SiO2 on Si(001) (model 4), Si dangling bond (backed by three Si, a model of the Pb1 centre) (charge 0; spin moment 1 μB; 0.8 Å into the Si from the interface; nearest its centre are Si at 0.0 Å, Si at 2.4 Å and Si at 2.4 Å) in a stack
functional: PBEsol on HSE06 geometries
remark: atoms' shifts narrowly missed their lab check; one small model of the interface
change in initial-state O 1s binding energy caused by the defect at one atom 3.6 Å from its centre: -0.01 eV
change in initial-state Si 2p binding energy caused by the defect at one atom 3.7 Å from its centre: 0.01 eV
change in initial-state O 1s binding energy caused by the defect at one atom 3.7 Å from its centre: 0.00 eV
change in initial-state Si 2p binding energy caused by the defect at one atom 3.8 Å from its centre: -0.02 eV
initial-state contribution to the defect-induced Si 2p binding-energy shift ΔE_B, averaged over 3 atoms at a distance of 4.0 Å from the defect center: 0.00 eV
change in initial-state Si 2p binding energy caused by the defect at one atom 4.1 Å from its centre: 0.01 eV

SiO₂/4H-SiC (polar faces, model 2), C dangling bond (backed by three Si, a C adatom over a second-layer C) (charge +1; at the interface at the Si face (0001) of 4H-SiC; nearest its centre are C at 0.0 Å, C at 1.7 Å and Si at 1.9 Å) in a stack
functional: PBEsol on HSE06 geometries
remark: atoms' shifts narrowly missed their lab check; one small model of the interface
change in initial-state O 1s binding energy caused by the defect at one atom 3.6 Å from its centre: 0.44 eV
initial-state contribution to the defect-induced Si 2p binding-energy shift ΔE_B, averaged over 2 atoms at a distance of 3.6 Å from the defect center: 0.54 eV